the chlorine-on-oxygen substitutional defect in amorphous indium-gallium-zinc oxide (In:Ga:Zn molar ratio of 4:2:3) was studied in HSE06 (remark: a learned potential made the glass; not checked against measurements; a lower hop is often missed; one hop doesn't show how mobile it is), where its standard deviation over sites of the lowest single-hop barrier (charge +1, Cl moves to another place) equals 0.52 eV. Within RPBE//rev-vdW-DF2, the reaction SiH4* → SiH3* + H* on Si/Ti-terminated C54-TiSi2(131) (axes a < b < c) is found to have an activation barrier from the adsorbed reactant of 0.06 eV and an energy of the transition state relative to the gas-phase reactant of -0.37 eV. Within rev-vdW-DF2, the loss of one H atom from adsorbed CoH(PF$_{3}$)$_{4}$ to the Co/Si-terminated CoSi$_{2}$(110) surface, leaving Co(PF$_{3}$)$_{4}$* and H* is found to have a Co-H distance in the transition state (breaking bond) of 2.33 Å, a magnitude of the transition state's imaginary frequency (rigid slab) of 513 cm-1, a net Bader charge on the adsorbate in the transition state of -0.63 e and a zero-point correction to the forward barrier of -0.11 eV. Within r2SCAN+rVV10, the reaction Hf-O + NH3 → Hf-NH2 + H-O of one molecule with one Hf-O bond in amorphous La2Hf2O7 (at one 2.03 Å bond picked for a low transition state, with the attacked Hf bonded to 6 O, and the leaving O to 1 Hf and 3 La at angles of 87°, 95° and 96° to the bond) (remark: barely checked against measurements; a learned potential made the glass; other bonds change too; probably about 0.2 eV too low, to judge by coupled cluster on molecules; the search is unsure in glasses with a metal; the attacked bond doesn't fully break; a higher saddle may lie on the way) is found to have a transition-state energy (relative to the free gas and the empty glass) of 0.68 eV. Within r2SCAN on r2SCAN+rVV10 geometries, a C atom (in C6H14N; bonded to H, N and 2 C; C-N 1.49 Å, C-C 1.53 to 1.54 Å) of the adsorbed product of the step SiH3(NiPr2) → SiH3* + NiPr2* on Mo(110), with half a layer of O in threefold hollows (2×1) (coverage 0.89 per nm²) (remark: the product may have lower forms) is found to have a Bader charge of C (ground state) of 0.35 e, a Bader charge of C (with the core hole, counting its charge) of -0.69 e and an adsorbate's gain of Bader electrons with the core hole (which overstates the charge transfer) of 0.51. A substitutional Re impurity at the Sb site in rhombohedral diantimony tritelluride (R-3m) was studied in r2SCAN+rVV10 (remark: the spin is unsure; a lower state may be missing), where its unpaired electrons (charge +1) equals 3 and its local moment on the Re atom (charge +1, in its PAW sphere) equals 1.90 μB. gaseous SiBr(NMe2)2 (name: bromobis(dimethylamido)silicon) was studied in G0W0@ωB97X-D3(BJ)//ωB97X-D3(BJ) (remark: not checked against measurements), where its binding energy of occupied level 7 (counted from the highest, with levels of like energy grouped) equals 11.0 eV, its binding energy of occupied level 8 (counted from the highest, with levels of like energy grouped) equals 12.1 eV, its binding energy of occupied level 9 (counted from the highest, with levels of like energy grouped) equals 12.4 eV, its binding energy of occupied level 10 (counted from the highest, with levels of like energy grouped) equals 12.6 eV, its binding energy of occupied level 11 (counted from the highest, with levels of like energy grouped) equals 13.3 eV and its binding energy of occupied level 12 (counted from the highest, with levels of like energy grouped) equals 14.1 eV. Within RPBE on r2SCAN geometries, Ru diffusing by the vacancy mechanism in Ni$_{2}$Al$_{3}$ (P-3m1) (on Al's site, paired with a vacancy of Al, rich limits set by the pure elements or spontaneous vacancies, ignoring other compounds) (remark: the same calculation in r2SCAN missed its lab check; diffusion in real samples may be far faster) is found to have an activation energy of diffusion with equilibrium vacancies (Ni-rich) of 2.72 eV and an activation energy of diffusion with equilibrium vacancies (Al-rich) of 3.72 eV.